Computed values

amorphous ternary oxide containing gallium and zinc in a mole ratio of 1 to 2, Zn atom (with a share of the trapped electrons; neighbours O at 1.95, 2.00 and 2.07 Å; nearest metal Ga at 2.41 Å; 4.01 Å from the defect) at interstitial H (charge -1; as a hydroxyl; nearest metals Zn at 2.2 Å, Zn at 2.4 Å, Zn at 2.4 Å, Zn at 2.5 Å and Zn at 2.6 Å)
functional: DFT-r2SCAN
remark: not checked against measurements; a learned potential made the glass; metals trap two of the electrons, and in HSE06 such forms are almost never as stable as charge +1; includes a lasting rearrangement of the glass; without the cell's charged background, about 0.2 eV higher per unit of positive charge; with the core hole its sign may differ
initial-state chemical shift of the Zn 1s binding energy from its mean in the defect-free film: 0.27 eV
ΔEB(Zn 1s, initial state) with respect to the same site in the defect-free cell: 0.51 eV

gas-phase conversion of Ta(CH3)3Cl2 to Ta(CH3)3ClI via protonolysis by HI with release of HCl
functional: ωB97X-D3(BJ)
internuclear separation of the reacting Ta–Cl bond in the first reactant: 2.33 angstrom
Mayer bond order (MBO) of the reactive Ta–Cl bond in the first reactant: 1.11
Hirshfeld charge of Ta in the first reactant: 0.68 e
r(H-I) for the reacting bond of reactant 2: 1.61 angstrom
MBO(H–I) for the reacting bond in the second reactant: 0.99

As vacancy plus F close to the interface between Al2O3 and the cation-terminated (001) face of In0.5Ga0.5As, distance into In0.5Ga0.5As from interface 1: 4.9 Å (upper cation-terminated (001) face of In0.5Ga0.5As, Al2O3 overlayer)
functional: HISS
remark: one site in one model; includes a wider rearrangement of the stack; not checked against measurements
ΔE_rxn for passivation at EF = (EC + EV)/2 of In0.5Ga0.5As (molecular F2 reservoir, negative = exothermic): -4.27 eV
passivation reaction energy (negative if exothermic) from HF, releasing 1/2 H2, Fermi level at mid-gap of In0.5Ga0.5As: -1.23 eV

rupture of the silicon–carbon bond of the low-k organosilicate model compound Si(CH3)(OH)2-CH3 by the F⁻ anion in an aqueous medium, 3 additional explicit H₂O, etchant at 1 mol L⁻¹, associative reaction path
functional: r2SCAN-D4/SMD//B3LYP-D4
remark: this method missed its lab check; the change with temperature is unreliable
log10 k (Eyring, per bond, k in s⁻¹, 80 °C, 1 M etchant): -11.6

bare Ir(111) substrate, ordered monolayer of the alcohol C10H5F17O (R-OH → RO* + ½ H2, R = 1H,1H,2H,2H-perfluorodecyl), 3.14 molecules/nm², 2 per cell
functional: optB88-vdW on rev-vdW-DF2 geometries
remark: not checked against measurements; a thicker slab probably binds a little more strongly
SAM formation energy per molecule vs the unfunctionalized surface and gas-phase precursor (negative if exothermic): -1.13 eV

gaseous SeO2Cl2, name: dichlorodioxoselenium
functional: G0W0@ωB97X-D3(BJ)//ωB97X-D3(BJ)
binding energy of occupied level 1, counted from the highest, with levels of like energy grouped: 12.3 eV
binding energy of occupied level 2, counted from the highest, with levels of like energy grouped: 12.4 eV
binding energy of occupied level 3, counted from the highest, with levels of like energy grouped: 12.7 eV
binding energy of occupied level 4, counted from the highest, with levels of like energy grouped: 13.1 eV
binding energy of occupied level 5, counted from the highest, with levels of like energy grouped: 13.1 eV
binding energy of occupied level 6, counted from the highest, with levels of like energy grouped: 13.7 eV

bare AlN(10-10), ordered monolayer of the carboxylic acid C13H26O2 (R-COOH → RCOO* + H*, R = dodecyl, H* on a surface anion)
functional: BEEF-vdW on rev-vdW-DF2 geometries
remark: not checked against measurements; a small difference, which magnifies errors
ΔE_rxn per additional molecule for a coverage change from 2.59 to 3.24 nm⁻² (exothermic if negative): -5.6 eV
ΔE_rxn per additional molecule for a coverage change from 3.24 to 4.32 nm⁻² (exothermic if negative): -3.1 eV

hydroxylated α-cristobalite SiO2(101) (single silanols, 4.9 OH/nm²), Mg atom (bonded to 4 N, and to O of the surface) of intact adsorbed bis(N,N'-diisopropylacetamidinato)magnesium, surface coverage 0.61 nm⁻²
functional: r2SCAN on r2SCAN+rVV10 geometries
remark: at best metastable, as a reacted form is lower
ground-state q_Bader(Mg): 1.67 e
Bader charge on Mg in the core-hole state, including the charge of the hole: 2.21 e
core-hole-induced increase in the adsorbate's Bader electron count (overestimates CT): 0.10

the reaction CHCCHCCO* → CHCCHC* + CO* on Rh(100)
functional: harmonic transition-state theory on optB88-vdW//rev-vdW-DF2
remark: the same calculation in rev-vdW-DF2 missed its lab check on barriers
base-10 logarithm of the forward reaction rate constant in s⁻¹ at 200 °C: 7.0
base-10 logarithm of the forward reaction rate constant in s⁻¹ at 300 °C: 8.1
base-10 logarithm of the forward reaction rate constant in s⁻¹ at 400 °C: 8.8
base-10 logarithm of the per-site reverse rate constant in s⁻¹ at 300 °C and unit coverages: 0.6
log10 of the reaction probability per incident gas molecule at 300 °C: 0.0

clean GaP(110) surface, reaction As(CH3)3(g) → As(CH3)2* + CH3* (dissociative adsorption; As(CH3)2 goes to the P atom and CH3 to the Ga atom) at two bonded surface atoms (bare Ga and bare P), cell area 1.25 nm²
functional: HSE06-D3(BJ)//r2SCAN+rVV10
remark: not checked against measurements
initial-state adsorption energy ΔE_ads (negative if energetically favourable): -1.49 eV
relative energy of the product (non-interacting reactants taken as zero): -1.51 eV

adsorbate-free Mo(110), band of the bend of CH bonded to two C and two Mo (mixed with the C-C stretch of CH bonded to two C and two Mo; the 3rd highest in wavenumber of 7 such; 2 modes per cell) at the reacting site before the step C5H5* + H* → CpH (earlier: CpH dissociates at a bond to H), 1.1 nm² surface cell
functional: rev-vdW-DF2
remark: not checked against measurements
IR intensity per cell with the field normal to the surface: 0.2 km/mol

rutile SnO2(110), hydroxylated with 4.7 terminal OH/nm² and 4.7 bridging OH/nm², reaction O-H* + InMe2(dmp) → O-InMe(dmp)* + CH4 (first ligand exchange; dmp = 3-dimethylaminopropyl), 1.29 nm² supercell
functional: transition-state theory on HSE06-D3(BJ)//r2SCAN+rVV10
remark: r2SCAN+rVV10 missed its lab check on barriers; a barrierless path may exist; a higher saddle may lie on the way; other bonds change too; sensitive to the slab's thickness
log10 k (s⁻¹) for barrier crossing from the adsorbed state, 100 °C: 9.6
log10 k (s⁻¹) for barrier crossing from the adsorbed state, 200 °C: 10.2
log10 k (s⁻¹) for barrier crossing from the adsorbed state, 300 °C: 10.5
log10 k (s⁻¹) for barrier crossing from the adsorbed state, 400 °C: 10.8

inward diffusive transport of O at the mixed Al–Co termination of CoAl(110), most weakly bound atom of a 4.4 atoms/nm² O adlayer (3 per cell), the rest remaining adsorbed, from its most stable subsurface site within 2.15 Å of the surface to its most stable site at a depth of 2.15–4.3 Å
functional: BEEF-vdW on rescaled rev-vdW-DF2 geometries
remark: not checked against measurements; not the effective barrier, as the route passes a lower minimum that would trap the atom
energy of the saddle point relative to the starting site, without zero-point energy: 1.51 eV

phosphosilicate glass (PSG) with P:Si = 1:8 (Si32P4O74 model), reaction P-O + HBr → P-Br + H-O of one molecule with one P-O bond, P–O scission at a site chosen as representative, 1.55 Å bond, target P bound to 4 O, leaving-group O shared by 1 P and 1 Si with a bridging angle of 152°
functional: r2SCAN+rVV10
remark: barely checked against measurements; the glass is a bond-switching model; probably about 0.2 eV too low, to judge by coupled cluster on molecules
saddle-point energy (isolated molecule + pristine glass taken as zero): 2.31 eV
ETS − E(lowest state of the molecule beside the bond): 2.41 eV

an O vacancy with added Cl near the interface of orthorhombic Hf0.5Zr0.5O2(100) on amorphous Al2O3, 0.0 Å into the amorphous Al2O3 from interface 1
functional: DFT-r2SCAN
remark: one site in one model; one charge is only metastable; the same calculation in HSE06 missed its lab check
defect charge transition energy (-1/-2) above the valence band edge of orthorhombic Hf0.5Zr0.5O2: 4.72 eV

dissociation of adsorbed (CH3)2NNH2 into adsorbed CH3N(CH2)NH2 and H on PF3-precovered Ru(0001) (2.9 PF3 per nm²), supercell area of 1.02 nm²
functional: r2SCAN+rVV10//rev-vdW-DF2
remark: the same calculation in rev-vdW-DF2 missed its lab check on clean surfaces' barriers
activation energy from the adsorbed reactant: 0.71 eV
ΔEa,app (covered − clean), with gas-phase reference states: -0.11 eV